DFT results

InGaZnO4 (amorphous, quench rate = 3 K/ps), O atom (bonded to 3 Ga and 1 Zn; 2.73 Å from the defect) at interstitial H (charge -1; as H on metal; nearest metals Zn at 1.6 Å, Zn at 1.9 Å, In at 2.5 Å, Zn at 2.7 Å and In at 2.8 Å)
functional: r2SCAN meta-GGA
remark: such values missed their lab check; a learned potential made the glass; usually not the lowest form at this charge; includes a lasting rearrangement of the glass
quadrupole coupling C_Q of ¹⁷O: -2.76 MHz
field-gradient asymmetry η: 0.32